Simulation summary

| compound | space group | case | measured | functional | remark | result |
|---|---|---|---|---|---|---|
| GeSiS₄ | I4̄ | B-on-Ge substitution (B_Ge), 1 out of 5 | - | RPBE | - | largest spin moment on one atom 0.109 μB |
| MnS₂ (manganese disulfide) | Pa3̄ | (001) surface plane, 5.5 Å thick | - | LDA | - | largest spin moment on one atom 3.295 μB |
| Y2Sc3N5 | R-3m | neutral Y vacancy, 30-atom cell | - | LDA | - | largest spin moment on one atom 0.104 μB |
| tantalum vanadium molybdenum oxide (Ta₂VMoO₆) | R3 | - | - | r2SCAN | - | largest spin moment on one atom 2.181 μB |
| ilmenite NiTiO3 | R-3 | - | ordered moment 2.2 μB (trigonal, for Ni, 4.2 K) | PBEsol | - | largest spin moment on one atom 1.486 μB |
| SiO₂ (silica) | C2 | N-on-O substitution (N_O) (site 5 of 5), 6.25% N substitution | - | r2SCAN | doubtful | largest spin moment on one atom 0.585 μB |
| FeBr₂ (iron(II) bromide) | - | two-dimensional (2D) nanosheet | - | HSEsol | - | largest spin moment on one atom 3.617 μB |
| Ti₂VSnS₄Se₄ | - | two-dimensional (2D) nanosheet | - | PBEsol | - | largest spin moment on one atom 1.000 μB |
| CrSBr (chromium sulfide bromide) | Pmmn | two-dimensional (2D) nanosheet, 2L | - | r²SCAN+rVV10 | - | largest spin moment on one atom 3.050 μB |
| CdI2-type magnesium iodide | - | neutral antisite Mg on the I sublattice (Mg_I), calculated in a cell of 27 atoms | - | r2SCAN | - | largest spin moment on one atom 0.038 μB |
| Li2ReCl6 | R-3 | - | - | HSE06@PBE | - | largest spin moment on one atom 2.198 μB |
| cadmium iron cobalt bromide (Cd₂FeCoBr₈) | - | two-dimensional (2D) nanosheet | - | PBE | - | largest spin moment on one atom 3.560 μB; energy of mixing from CdFeBr4 and CdCoBr4 as such sheets -0.097 meV/atom |